Computed values

Calculations on a regular Si-Si bond with added OH near the interface of nitrided SiO2 on Si(001) (1.2 Å into the Si from interface 1) with HSE06 (remark: one site in one model) yield a total spin moment in charge state +1 of 0.00 μB.
With HSE06, we obtain for an N vacancy with added Cl near the interface of SiO2 on the polar faces of GaN (1.3 Å into the GaN from interface 1, the Ga face, (0001), of GaN against SiO2) (remark: one site in one model) a total spin moment in charge state +2 of 0.00 μB, a distance from the Cl atom to its nearest bonded neighbor, Ga, in the +2 charge state of 2.389 angstrom and a partial charge of the chlorine atom from intrinsic atomic orbitals, charge state +2 of 0.00 e.
With HSE06, we obtain for Si_db + H (site back-bonded to three Si) near the interface of a HfSiO$_4$ film on a Si(001) substrate (0.7 Å into the Si from interface 1, the upper (001) face of Si against HfSiO4) (remark: one site in one model) a total spin moment in charge state 0 of 0.00 μB.
With HSE06, we obtain for near-interface N_O in an a-Al$_2$O$_3$/a-In$_3$GaZn$_2$O$_8$ stack (6.9 Å into the amorphous In3GaZn2O8 from interface 1, at a site bonded to 1 Ga + 1 In + 2 Zn) (remark: one site in one model) a total spin moment in charge state +1 of 0.00 μB, a distance from the N atom to its nearest bonded neighbor, O, in the +1 charge state of 1.472 angstrom and a partial charge of the nitrogen atom from intrinsic atomic orbitals, charge state +1 of -0.88 e.
With HSE06, we obtain for interstitial H near the interface of amorphous Al2O3 on amorphous SiO2 (1.5 Å into the amorphous Al2O3 from interface 1, bonded to 1 O at charge +1, bonded to 2 Al at charge -1) (remark: one site in one model; its depth differs with its charge) a total spin moment in charge state -1 of 0.00 μB, a distance from the H atom to its nearest bonded neighbor, Al, in the -1 charge state of 1.684 angstrom and a partial charge of the hydrogen atom from intrinsic atomic orbitals, charge state -1 of -0.28 e.
With HSE06, we obtain for a Si dangling bond (backed by two Si and one Ge, a model of the Pb1 centre) with added SH near the interface of SiO2 on Si0.75Ge0.25(001) strained to Si (1.0 Å into the Si0.75Ge0.25 from interface 1) (remark: one site in one model; the passivant also bonds to other atoms; its depth differs with its charge) a total spin moment in charge state 0 of 0.00 μB.
With HSE06, we obtain for hydrogen ad-atom on a free-standing WSi$_2$N$_4$ sheet one layer thick (remark: such sites, shapes and spins missed their lab check) a total magnetic moment (spin only) in charge state +1 of 0.0 μB, a nearest-neighbor H–N distance in charge state +1 of 1.03 angstrom, a z(H) − z(outer atomic plane), charge state q = +1 of 1.08 angstrom, a H Bader charge, charge state +1 of 0.45 e, a total magnetic moment (spin only) in charge state 0 of 1 μB and a nearest-neighbor H–Si distance in charge state 0 of 1.47 angstrom.
Calculations on an O vacancy near the interface of nitrided SiO2 on 4H-SiC(11-20) (5.3 Å into the amorphous SiO2 from interface 1, at a site bonded to 2 Si) with HSE06 (remark: one site in one model) yield a total spin moment in charge state +2 of 0.00 μB and a shortest Si-Si distance across the vacancy in charge state +2 of 4.68 angstrom.
Calculations on interstitial O near the a-SiO$_2$/a-InGaZnO$_4$ interface (model 2) (5.1 Å into the amorphous SiO2 from interface 1, bonded to 2 Si at charge 0) with HSE06 (remark: one site in one model; the defect moves or rebonds away from this site) yield a total spin moment in charge state 0 of 0.00 μB, a distance from the O atom to its nearest bonded neighbor, Si, in the 0 charge state of 1.615 angstrom and a partial charge of the oxygen atom from intrinsic atomic orbitals, charge state 0 of -0.91 e.
Calculations on O vacancy near the amorphous La$_2$O$_3$/amorphous SiO$_2$ interface (0.5 Å into the amorphous La2O3 from interface 1, at a site bonded to 2 La + 1 Si) with HSE06 (remark: one site in one model) yield a total spin moment in charge state +1 of 1 μB, a shortest distance between neighboring atoms across the vacancy, Si-La, charge state +1 of 3.54 angstrom and a largest atomic Hirshfeld spin population, on Si, charge state +1 of 0.38 μB.
With HSE06, we obtain for a dangling bond on twofold Si-coordinated N with F added near the Si$_3$N$_4$/Si(001) interface (1.4 Å into the amorphous Si3N4 from interface 2) (remark: one site in one model) a total spin moment in charge state 0 of 0.00 μB, a distance from the F atom to its nearest bonded neighbor, N, in the 0 charge state of 1.419 angstrom and a partial charge of the fluorine atom from intrinsic atomic orbitals, charge state 0 of -0.21 e.
With HSE06, we obtain for a V_O–2H complex near the interface of the HfO$_2$/SiO$_2$ stack with Si$_{0.75}$Ge$_{0.25}$(001) strained to Si (1.3 Å into the amorphous SiO2 from interface 1, the upper (001) face of Si0.75Ge0.25 against SiO2) (remark: one site in one model) a total spin moment in charge state 0 of 0.00 μB.
Calculations on one F atom on free-standing graphene with a V$_6$ pore formed by removing one hexagonal ring (where it lands) with rev-vdW-DF2 on r2SCAN+rVV10 geometries yield a net spin magnetic moment μ$_s$ of 1 μB, a magnitude of the largest atomic moment opposing the main one, in its PAW sphere of 0.51 μB and a m$_{max}$ in the PAW sphere of 0.53 μB.
With HSE06, we obtain for In on Hf's site near the interface of amorphous HfO2 on amorphous In3GaZn2O8 (0.0 Å into the amorphous In3GaZn2O8 from interface 1, at a site bonded to 6 O) (remark: one site in one model) a total spin moment in charge state -1 of 0.00 μB, a distance from the In atom to its nearest bonded neighbor, O, in the -1 charge state of 2.077 angstrom and a partial charge of the indium atom from intrinsic atomic orbitals, charge state -1 of 1.16 e.
With RPBE-D3(0) on r2SCAN+rVV10 geometries, we obtain for H$_2$S (one molecule) on free-standing 1H-MoS$_2$ monolayer with a V_MoS6 defect (dissociated and chemisorbed) (remark: one such state, which may not be the lowest) a net spin magnetic moment μ$_s$ of 2 μB, a magnitude of the largest atomic moment opposing the main one, in its PAW sphere of 0.26 μB and a m$_{max}$ in the PAW sphere of 0.52 μB.
Calculations on an O vacancy near the amorphous SiO$_2$/β-Ga$_2$O$_3$(-201) interface (3.0 Å into the amorphous SiO2 from interface 1, at a site bonded to 2 Si) with HSE06 (remark: one site in one model) yield a total spin moment in charge state +2 of 0.00 μB and a shortest Si-Si distance across the vacancy in charge state +2 of 4.58 angstrom.
Calculations on interstitial O near the interface of amorphous HfO2 on monolayer MoS2 (3.7 Å into the amorphous HfO2 from interface 2, bonded to 1 Hf + 1 O at charge +1, bonded to 3 Hf at charge -2) with HSE06+D3(BJ) (remark: one site in one model; its depth differs with its charge) yield a total spin moment in charge state -1 of 1 μB, a distance from the O atom to its nearest bonded neighbor, Hf, in the -1 charge state of 2.115 angstrom, a partial charge of the oxygen atom from intrinsic atomic orbitals, charge state -1 of -0.68 e and a largest atomic Hirshfeld spin population, on O, charge state -1 of 0.60 μB.
Calculations on Ca on Ga's site with added H near the interface of Al2O3 on GaN(0001) (3.3 Å into the GaN from interface 1, the Ga face, (0001), of GaN against Al2O3) with HSE06 (remark: one site in one model) yield a total spin moment in charge state +2 of 0.00 μB.
Calculations on the near-interfacial C-on-O defect (H added) in Al$_2$O$_3$ (amorphous) on In$_2$O$_3$(001) (bixbyite) (2.5 Å into the bixbyite In2O3 from interface 1) with HSE06 (remark: one site in one model; the passivant doesn't stay bonded at the defect; its depth differs with its charge) yield a total spin moment in charge state +3 of 0.00 μB.
Calculations on near-interfacial O_i defect in an a-HfO$_2$/a-In$_2$O$_3$ stack (1.0 Å into the amorphous In2O3 from interface 1, bonded to 1 Hf + 2 In at charge +2, bonded to 2 Hf + 2 In at charge -2) with HSE06 (remark: one site in one model) yield a total spin moment in charge state +1 of 1 μB, a minimum bond length at the O atom (O–O bond), charge state +1 of 1.308 angstrom, a partial charge of the oxygen atom from intrinsic atomic orbitals, charge state +1 of -0.27 e and a largest atomic Hirshfeld spin population, on O, charge state +1 of 0.57 μB.
Calculations on a near-interface interstitial H atom in the Si$_3$N$_4$-on-GaN(1-100) stack (5.8 Å into the GaN from interface 2, bonded to 1 Ga + 1 N at charge +1, bonded to 3 Ga at charge -1) with HSE06 (remark: one site in one model; the H stays a proton, with its electrons on the stack's own atoms) yield a total spin moment in charge state 0 of 1 μB, a distance from the H atom to its nearest bonded neighbor, N, in the 0 charge state of 1.049 angstrom, a partial charge of the hydrogen atom from intrinsic atomic orbitals, charge state 0 of 0.20 e and a largest atomic Hirshfeld spin population, on Ga, charge state 0 of 0.30 μB.
With HSE06, we obtain for an O vacancy near the interface of orthorhombic HfO2(100) on amorphous SiO2 (0.6 Å into the amorphous SiO2 from interface 1, at a site bonded to 1 Hf + 1 Si) (remark: one site in one model) a total spin moment in charge state 0 of 0.00 μB and a shortest distance between neighboring atoms across the vacancy, Si-Hf, charge state 0 of 4.71 angstrom.
Calculations on an As vacancy with added F near the interface of pseudomorphic In0.5Ga0.5As on InP(001) (0.8 Å into the In0.5Ga0.5As from interface 1) with HSE06 (remark: one site in one model) yield a total spin moment in charge state +1 of 1 μB, a distance from the F atom to its nearest bonded neighbor, Ga, in the +1 charge state of 1.926 angstrom, a partial charge of the fluorine atom from intrinsic atomic orbitals, charge state +1 of -0.53 e and a largest atomic Hirshfeld spin population, on In, charge state +1 of 0.26 μB.
With HSE06, we obtain for interstitial H near the interface of Al2O3 on cation-terminated In0.5Ga0.5As(001) (5.1 Å into the amorphous Al2O3 from interface 1, the upper cation-terminated (001) face of In0.5Ga0.5As against Al2O3, bonded to 1 O at charge +1, bonded to 2 Al at charge -1) (remark: one site in one model) a total spin moment in charge state -1 of 0.00 μB, a distance from the H atom to its nearest bonded neighbor, Al, in the -1 charge state of 1.686 angstrom and a partial charge of the hydrogen atom from intrinsic atomic orbitals, charge state -1 of -0.26 e.
With HSE06, we obtain for P occupying a lattice site of Ge with additional H near the interface between a film of GeO$_2$ and its Ge(001) substrate (3.6 Å into the Ge from interface 1) (remark: one site in one model; the passivant doesn't stay bonded at the defect) a total spin moment in charge state -2 of 0.00 μB.
With HSE06, we obtain for near-interface Si_Al in an a-Al$_2$O$_3$/a-InGaZnO$_4$ stack (0.5 Å into the amorphous Al2O3 from interface 2, at a site bonded to 4 O) (remark: one site in one model) a total spin moment in charge state +1 of 0.00 μB, a distance from the Si atom to its nearest bonded neighbor, O, in the +1 charge state of 1.604 angstrom and a partial charge of the silicon atom from intrinsic atomic orbitals, charge state +1 of 1.76 e.
With RPBE-D3(0) on r2SCAN+rVV10 geometries, we obtain for one Cl atom on free-standing graphene with a V$_6$ pore formed by removing one hexagonal ring (where it lands) a net spin magnetic moment μ$_s$ of 1 μB, a magnitude of the largest atomic moment opposing the main one, in its PAW sphere of 0.51 μB and a m$_{max}$ in the PAW sphere of 0.52 μB.
With HSE06-D3(BJ) on r2SCAN+rVV10 geometries, we obtain for one N atom on free-standing 1H-MoS$_2$ monolayer containing one O_S substitution in the upper S sublayer (at its deepest site) (remark: bonds of the sheet break open) a net spin magnetic moment μ$_s$ of 1 μB and a calculated Γ-point energy gap E$_g$ in a supercell with 81 sheet atoms of 1.41 eV.
Calculations on near-interface Si_Hf in an a-HfO$_2$/a-InGaZn$_4$O$_7$ stack (2.5 Å into the amorphous HfO2 from interface 1, at a site bonded to 7 O) with HSE06 (remark: one site in one model) yield a total spin moment in charge state +1 of 1 μB, a distance from the Si atom to its nearest bonded neighbor, O, in the +1 charge state of 1.607 angstrom, a partial charge of the silicon atom from intrinsic atomic orbitals, charge state +1 of 1.69 e and a largest atomic Hirshfeld spin population, on O, charge state +1 of 0.71 μB.
With HSE06, we obtain for a near-interface V_O–N defect in the HfO$_2$/GaN(0001) stack (0.8 Å into the amorphous HfO2 from interface 1, the Ga face, (0001), of GaN against HfO2) (remark: one site in one model) a total spin moment in charge state +2 of 1 μB, a distance from the N atom to its nearest bonded neighbor, O, in the +2 charge state of 1.316 angstrom, a partial charge of the nitrogen atom from intrinsic atomic orbitals, charge state +2 of -0.37 e and a largest atomic Hirshfeld spin population, on N, charge state +2 of 0.44 μB.
With HSE06, we obtain for a silicon vacancy close to the Si(001)/Si$_4$O$_5$N$_2$ interface (1.0 Å into the Si from interface 1, at a site bonded to 1 O + 3 Si) (remark: one site in one model; its rebonding leaves an atom further out short of a bond) a total spin moment in charge state +2 of 0.00 μB and a shortest distance between neighboring atoms across the vacancy, O-Si, charge state +2 of 1.67 angstrom.
With HSE06, we obtain for a near-interface V_N–F defect in the Al$_2$SiO$_5$/GaN(0001) stack (1.5 Å into the GaN from interface 1, the Ga face, (0001), of GaN against Al2SiO5) (remark: one site in one model) a total spin moment in charge state +1 of 1 μB, a distance from the F atom to its nearest bonded neighbor, Ga, in the +1 charge state of 1.956 angstrom, a partial charge of the fluorine atom from intrinsic atomic orbitals, charge state +1 of -0.44 e and a largest atomic Hirshfeld spin population, on Ga, charge state +1 of 0.26 μB.